DFT results

## CO₂ on the N/Ti-terminated (100) surface of TiN
rev-vdW-DF2 results
minimum adsorbate–surface O–Ti distance: 2.22 Å
minimum adsorbate–surface C–N distance: 1.41 Å
minimum adsorbate–surface C–Ti distance: 2.63 Å
d_O–C of the adsorbed species: 1.28 Å